DFT (r2SCAN) run on Ti2Co2Ga (P4/mbm) finished: (ρλ)_max (worst transport axis) = 13.1 ×10⁻¹⁶ Ω m²
DFT (r2SCAN) run on LaCeCu2Ge2 (No. 164) finished: V_zz at the La nucleus = -3.33 ×10²¹ V/m², η_Q(La) = 0.00, magnitude of the La quadrupole coupling constant = 16.6 MHz, La NQR frequency ν_NQR (highest line) = 3.55 MHz, V_zz at the Cu nucleus = 8.52 ×10²¹ V/m², η_Q(Cu) = 0.00